Computed values

Ti4CuGa5 (space group P4/m), (110) surface, 8.8 Å film
functional: DFT-PBEsol
γ_surf: 2.19 J m⁻²

MgTl2SiSe4 (space group I-42m)
functional: LAK
direction-averaged hole mass mh (harmonic mean): 0.688 m_e

Ti8C6SbAs (space group P2/m)
functional: SCAN+rVV10
heat of formation: -0.95 eV/atom

Ta4W2Mo3(10-10) slab (space group P-3m1), 15.6 Å thick film
functional: DFT-r2SCAN
DOS near EF (about ±0.2 eV): 0.758 states/eV per atom

Pd2In3(100) slab (space group P4/mbm), 10.9 Å thick film
functional: DFT-PBEsol
γ_surf: 1.00 J m⁻²

TaNi (space group P4/mmm), neutral Ni vacancy, supercell of 32 atoms
functional: DFT-r2SCAN
DOS near EF (about ±0.4 eV): 0.899 states/eV per atom

CaAl2Te4 (space group I422), As at the Te position, sublattice concentration 1/16
functional: DFT-HSE06
calculated largest Eg near the Fermi energy: 1.897 eV
calculated energy of the lowest unoccupied state relative to the highest occupied state: 0.000 eV

InGa4Bi (space group P6/mmm)
functional: DFT-PBEsol
calculated E_gap: 0.00 eV

LaCoAs2 (space group I4/mmm)
functional: PBEsol+DMFT
maximum PM-phase persistent d-shell moment: 0.477 μB
maximum instantaneous local moment of a d shell: 1.467 μB

Cd5HgS3Se3 (space group Cm)
functional: PET-OMAD-S (machine-learned potential)
heat of formation: -0.52 eV/atom

Lu2Te3 (space group R-3), neutral Te vacancy, 30-atom cell, Te-rich
functional: DFT-r2SCAN
defect formation energy: 4.30 eV

Zr4RhGe (space group I422), Sb at the Ge position, sublattice concentration 1/4
functional: DFT-r2SCAN
energy of substitution: 0.39 eV